Calculated properties

| Crystal | Space group | measured | Method | Result |
|---|---|---|---|---|
| La2NiO3F2 | Cccm | - | r2SCAN+U | D_calc 6.59 g/cm³; E_hull (compound itself excluded from the hull) 108 meV/atom |
| ZnGeO3 | P3112 | - | r²SCAN | D_calc 5.93 g/cm³; E_hull (compound itself excluded from the hull) 23 meV/atom; cohesive energy per atom 4.52 eV atom⁻¹ |
| AgBeGaTe3 | Cm | - | r2SCAN+rVV10 | D_calc 5.76 g/cm³; E_hull (compound itself excluded from the hull) 45 meV/atom; cohesive energy per atom 3.24 eV atom⁻¹ |
| ZnAl2Ge3Te3 | C2/m | - | r²SCAN | D_calc 4.66 g/cm³; E_hull (compound itself excluded from the hull) 63 meV/atom; cohesive energy per atom 3.31 eV atom⁻¹; DOS at the Fermi level 0.06 per eV per atom |
| B9C2N9 | P1 | - | r2SCAN+rVV10 | D_calc 2.33 g/cm³; E_hull (compound itself excluded from the hull) 35 meV/atom; cohesive energy per atom 7.00 eV atom⁻¹ |
| Ru3Zn | Pmma | - | LDA | D_calc 11.77 g/cm³; E_hull (compound itself excluded from the hull) 101 meV/atom; DOS at the Fermi level 0.86 per eV per atom |
| NaBa6GdZr2Ti6O24 | Cm | - | r²SCAN | D_calc 5.84 g/cm³; E_hull (compound itself excluded from the hull) 37 meV/atom; cohesive energy per atom 6.52 eV atom⁻¹ |
| Pb5Zr12N8 | P-6m2 | - | r²SCAN | D_calc 8.98 g/cm³; cohesive energy per atom 6.13 eV atom⁻¹; DOS at the Fermi level 0.43 per eV per atom |
| Zr3N4 | P63/m | Zr3N4 (phase not stated): density = 5.9 g/cm³ | r²SCAN | D_calc 4.59 g/cm³; E_hull (compound itself excluded from the hull) 161 meV/atom; cohesive energy per atom 6.82 eV atom⁻¹ |
| W14Os3Ir15 | Pm | - | r²SCAN | D_calc 21.18 g/cm³; E_hull (compound itself excluded from the hull) 8 meV/atom; cohesive energy per atom 7.87 eV atom⁻¹; DOS at the Fermi level 0.51 per eV per atom |
| GaSn4Bi | P-3m1 | - | r²SCAN | D_calc 6.05 g/cm³; E_hull (compound itself excluded from the hull) 15 meV/atom; DOS at the Fermi level 0.04 per eV per atom |
| BaW32Al4Ge4B32 | Cmmm | - | r²SCAN | D_calc 13.39 g/cm³; cohesive energy per atom 6.95 eV atom⁻¹; DOS at the Fermi level 0.289 per eV per atom |
| ZrTiN2 | P63/mmc | - | r²SCAN | D_calc 6.38 g/cm³; cohesive energy per atom 6.83 eV atom⁻¹; DOS at the Fermi level 0.082 per eV per atom |
| Co2Ni2Cu | I4/mmm | - | r²SCAN | D_calc 9.21 g/cm³; E_hull (compound itself excluded from the hull) 42 meV/atom; cohesive energy per atom 4.51 eV atom⁻¹; DOS at the Fermi level 0.70 per eV per atom |
| Li4GaAl3O8 | R-3m | - | r²SCAN | D_calc 3.92 g/cm³; E_hull (compound itself excluded from the hull) 23 meV/atom; cohesive energy per atom 5.42 eV atom⁻¹ |
| Y2HfN3 | Fddd | - | r²SCAN | D_calc 8.23 g/cm³; E_hull (compound itself excluded from the hull) 0 meV/atom; cohesive energy per atom 6.81 eV atom⁻¹; DOS at the Fermi level 0.18 per eV per atom |
| Ti2MoTe2S4 | R-3m | - | r2SCAN+rVV10 | D_calc 4.95 g/cm³; E_hull (compound itself excluded from the hull) 39 meV/atom; cohesive energy per atom 4.79 eV atom⁻¹; DOS at the Fermi level 0.14 per eV per atom |
| Ir2Pt2Zn | R-3m | - | LDA | D_calc 19.96 g/cm³; E_hull (compound itself excluded from the hull) 70 meV/atom; DOS at the Fermi level 0.75 per eV per atom |
| SrMg2Te3 | Pnma | - | r2SCAN+rVV10 | D_calc 4.73 g/cm³; E_hull (compound itself excluded from the hull) 81 meV/atom; cohesive energy per atom 3.47 eV atom⁻¹ |
| Al2Si2O7 | C2/m | Al2Si2O7 (metakaolinite): density = 2.6 g/cm³ (298 K) | r²SCAN | D_calc 3.43 g/cm³; cohesive energy per atom 6.39 eV atom⁻¹ |
| HfZr2TiSi6Se2 | P4mm | - | r²SCAN | D_calc 5.83 g/cm³; E_hull (compound itself excluded from the hull) 187 meV/atom; cohesive energy per atom 5.32 eV atom⁻¹; DOS at the Fermi level 0.33 per eV per atom |
| Ti4Ni15Si | P4/m | - | r²SCAN | D_calc 8.17 g/cm³; E_hull (compound itself excluded from the hull) 11 meV/atom; cohesive energy per atom 5.11 eV atom⁻¹; DOS at the Fermi level 0.17 per eV per atom |
| Sr3Bi4Sb2O18 | P321 | - | r2SCAN+rVV10 | D_calc 6.55 g/cm³; E_hull (compound itself excluded from the hull) 30 meV/atom; cohesive energy per atom 4.44 eV atom⁻¹ |
| Ti2Al3 | C2/m | - | PBEsol | D_calc 3.74 g/cm³; E_hull (compound itself excluded from the hull) 36 meV/atom; DOS at the Fermi level 0.67 per eV per atom |
| Ru2Ir2Si3P | P21/c | - | r²SCAN | D_calc 10.71 g/cm³; E_hull (compound itself excluded from the hull) -2 meV/atom; cohesive energy per atom 6.23 eV atom⁻¹; DOS at the Fermi level 0.21 per eV per atom |
| IrPt | P4/nmm | - | r²SCAN | D_calc 21.84 g/cm³; E_hull (compound itself excluded from the hull) 9 meV/atom; cohesive energy per atom 6.36 eV atom⁻¹; DOS at the Fermi level 1.27 per eV per atom |
| Cr4HO6 | R3 | - | r2SCAN+U | D_calc 5.16 g/cm³ |
| SiAs2Te4 | P42/m | - | r2SCAN+rVV10 | D_calc 4.81 g/cm³; E_hull (compound itself excluded from the hull) 70 meV/atom; cohesive energy per atom 2.97 eV atom⁻¹ |
| Hf3TaMo4C8 | P63/mmc | - | r²SCAN | D_calc 11.23 g/cm³; E_hull (compound itself excluded from the hull) 74 meV/atom; cohesive energy per atom 7.42 eV atom⁻¹; DOS at the Fermi level 0.21 per eV per atom |
| Y9Rh4Pd23 | P4/mmm | - | r²SCAN | D_calc 9.92 g/cm³; E_hull (compound itself excluded from the hull) 24 meV/atom; cohesive energy per atom 5.07 eV atom⁻¹; DOS at the Fermi level 0.45 per eV per atom |
| Ru2Ir3B3 | P63/mmc | - | r²SCAN | D_calc 14.94 g/cm³; E_hull (compound itself excluded from the hull) 34 meV/atom; cohesive energy per atom 6.78 eV atom⁻¹; DOS at the Fermi level 0.43 per eV per atom |
| MgPt2Al | P4/mmm | - | r²SCAN | D_calc 12.41 g/cm³; E_hull (compound itself excluded from the hull) 32 meV/atom; cohesive energy per atom 5.16 eV atom⁻¹; DOS at the Fermi level 0.21 per eV per atom |